First-principles data

According to PBEsol+D3(BJ), a Li dopant on a Zn site (Li_Zn) in SrAu3Zn2 (P6/mmm, hexagonal) (25% Li) (remark: doubtful) has a N(E) within ~0.4 eV of EF of 0.363 states/eV per atom.

At the revTPSS level, the theta-Al2O3 (001) surface (10.9 Å film) shows an electron affinity of 3.54 eV. Experimentally, Al2O3 (amorphous) has an electron affinity of 3 eV.

According to HSE06, a (100) thin film of LaIrSn3 (about 10 Å thick (on the ordered crystal's own axes), with Cd for the outermost Sn) has a theoretical VBM–CBM gap of 0.00 eV.

At the HSEsol level, the (11-20) surface of W2MoCrN4 (P-6m2) (5.6 Å film) shows a workfunction of 4.51 eV.

At the LDA level, neutral antisite Cu on the As sublattice (Cu_As) in CuAsSe2 (Pnma, orthorhombic) (32-atom cell, from the pure elements) (remark: doubtful: it includes the strain energy of another functional's geometry) shows an E_form of 0.40 eV.

According to SG4, the (100) surface of LaNb2Al4 (I4/mmm) (14.0 Å film) (remark: doubtful: it includes the strain energy of another functional's geometry) has a surface energy of 1.79 J/m^2.

At the r2SCAN+D4 level, a neutral Cd vacancy (site 3 of 3) in Cd3Zn4S4Se3 (R3m) (42-atom cell) (remark: doubtful: the moment doesn't fit the electron count, so bands are partly filled on this k-mesh) shows a cell spin magnetic moment of 0.750 μB and a highest spin magnetic moment among all atomic sites of 0.125 μB.

At the r²SCAN level, Ga5Sb3Se3 (Pmm2) (remark: doubtful) shows a CBM effective mass of 0.19 mₑ.

At the PBEsol level, Pd substituting for Ni in LaNiN (P42/mmc) (25% Pd) shows a N(E) within ~0.4 eV of EF of 0.525 states/eV per atom.

According to DD-r2SCANH, a La dopant on a Sr site (La_Sr) in antiferrodistortive SrTiO3 (1 in 8) (remark: doubtful) has a cell spin magnetic moment of 0.500 μB and a highest spin magnetic moment among all atomic sites of 0.055 μB.

At the MEAM (force field) level, CoCu8 (I4/mmm, tetragonal) shows a polycrystalline shear modulus in the Voigt-Reuss-Hill approximation of 54.20 GPa, a Hill Young's modulus EH of 144.9 GPa, an elastic constant C11 of 241.6 GPa, an elastic constant C12 of 77.46 GPa, an elastic constant C13 of 125.2 GPa and an elastic constant C33 of 189.7 GPa.

At the HISS level, a P dopant on an As site (P_As) in AgIn3As2S2 (P-4m2, tetragonal) (1 in 8) shows a theoretical maximum bandgap in the neighbourhood of the Fermi energy of 1.086 eV and a theoretical HOMO-LUMO energy gap ΔEHL of 1.086 eV.

At the r²SCAN level, CrS2 (Pa-3, cubic) shows a N(E) within ~0.4 eV of EF of 0.163 states/eV per atom, a spin polarization near EF of 35.68 % and a highest spin magnetic moment among all atomic sites of 2.809 μB.

At the PET-OMat-S+D3(BJ) (machine-learned potential) level, Ga3Al19In2Sb24 (P31m, trigonal) (close pair) shows a pair association energy (negative favors association) of 0.054 eV.

At the r²SCAN level, a Pb dopant on an Ir site (Pb_Ir) in L10 VIr (1 in 16) shows a N(E) within ~0.4 eV of EF of 0.869 states/eV per atom.

According to PBEsol, FeNi5Ga2 (I4/mmm) has a theoretical VBM–CBM gap of 0.00 eV.

At the r2SCAN+D3(BJ)-ATM level, a Sn dopant on a Ta site (Sn_Ta) in M'-YTaO4 (P2/c, monoclinic) (1 in 4) (remark: doubtful: it includes the strain energy of another functional's geometry) shows a substitution energy of 7.23 eV.

According to r²SCAN, Ti3NbC2N2 (R3m) has a V/N of 10.1 Å³ per atom.

According to HSE06, LiCd2GaS4 (I-42m) has a theoretical VBM–CBM gap of 3.15 eV.

According to PBEsol, Fe substituting for Tc in VTc (Pm-3m) (1 in 16) has a substitution energy of 0.56 eV.

According to vdW-DF2, NiCu (Pnma, orthorhombic) has a net magnetization of 0.01 μB/atom.

According to r2SCAN+D3(BJ), CaCu2Sb2O4Se2 (P-1) has a length of lattice vector a of 3.727 angstrom, a lattice constant b of 3.727 angstrom and a length of lattice vector c of 13.04 angstrom.

At the r²SCAN level, the CrGe (10-10) surface (P6/mmm, hexagonal) (5.7 Å film) (remark: doubtful) shows a nearest-neighbor distance averaged over all atoms of 2.506 angstrom, a film thickness t from the outermost nuclear positions of 4.567 angstrom and a minimum interatomic distance of 2.491 angstrom.

According to PBEsol, a W dopant on a Mo site (W_Mo) in Zr2MoRh (P4/mmm, tetragonal) (1 in 8) has a substitution energy of 0.32 eV.

At the r2SCAN+SOC level, the (110) surface of MgHfCuZn (F-43m) (9.0 Å film) (remark: doubtful: it includes the strain energy of another functional's geometry) shows a surface energy of 1.58 J/m^2.

At the HSE06 level, a (10-10) film of MgCd3Zn2S6 (about 12 Å thick ({11-20} on the underlying hexagonal axes), with O for the outermost S) shows a theoretical lowest direct bandgap of 3.054 eV.

At the r²SCAN level, the TiSe (110) surface (Pnma, orthorhombic) (6.0 Å film) shows a nearest-neighbor distance averaged over all atoms of 2.481 angstrom, a film thickness t from the outermost nuclear positions of 6.219 angstrom and a minimum interatomic distance of 2.415 angstrom.

According to PBEsol, Hf8FeCoZn2 (I4/mmm) has a K0 of 131 GPa.

According to rev-vdW-DF2, Si4TeS7 (P1) has a K0 of 15 GPa.

According to r²SCAN, a Sc dopant on an In site (Sc_In) in InBi (P4/nmm, tetragonal) (1 in 16) (remark: doubtful: it relaxed to a cell whose proportions differ from the given one's by over 8%) has a N(E) within ~0.4 eV of EF of 0.341 states/eV per atom.

According to HSE06, Na2BaSiSe4 (I-42m, tetragonal) has a V/N of 28.3 Å³ per atom.

At the r²SCAN level, Ni3Sb2As2 (P2_1/c, monoclinic) shows a N(E) within ~0.4 eV of EF of 0.480 states/eV per atom.